Computed values

We ran r²SCAN+rVV10 on a surface Si atom (bonded to Si and 2 Ge, and to N of the adsorbate; 0.4 Å below the adsorbate-free surface's top heavy atom) beside intact adsorbed SiMe2(NMe2)2 on bare Si0.5Ge0.5(100) slab with surface dimers buckled in a p(2 × 2) pattern (surface coverage 0.82 nm⁻²) (remark: one random arrangement of the alloy; at best metastable, as a reacted form is lower) and found that its Si-Si bond distance is 2.40 angstrom, its shortest Si–Ge bond length is 2.44 angstrom, its maximum bond distance r_max(Si–Ge) is 2.54 angstrom and its Si(surface)-N(adsorbate) bond distance is 1.97 angstrom.